According to r2SCAN, Hf2InN (space group P6_3/mmc, No. 194) (+2% biaxial strain in the (11-20) plane) has a lowest zone-center optical phonon frequency (negative if imaginary) of 47.68 cm⁻¹. At the PBEsol level, SnGe5S2Te4 (space group Cm, No. 8) (+2% uniaxial strain along [100], other dimensions held) shows a lowest zone-center optical phonon frequency (negative if imaginary) of 41.23 cm⁻¹. According to PBEsol, Ti2Cd (space group I4/mmm) (on the lattice of Ti2Ir) has a lowest zone-center optical phonon frequency (negative if imaginary) of 217.4 cm⁻¹. At the r2SCAN level, stannite Cu2HgSnTe4 (+1.5% shear strain between [110] and [001]) shows a lowest zone-center optical phonon frequency (negative if imaginary) of 36.23 cm⁻¹.